First-principles data

NiOBr in Pmmn, No. 59
functional: PBEsol+DMFT
largest local d moment surviving at long times in the paramagnet: 0.863 Bohr magnetons
largest instantaneous d-shell moment m$_{inst}$: 1.479 Bohr magnetons
m*/m$_{band}$: 3.022

LaRhNiSnSb in P4/nmm, No. 129
functional: PBEsol+DMFT
largest local d moment surviving at long times in the paramagnet: 0.141 Bohr magnetons
largest instantaneous d-shell moment m$_{inst}$: 1.173 Bohr magnetons
m*/m$_{band}$: 1.139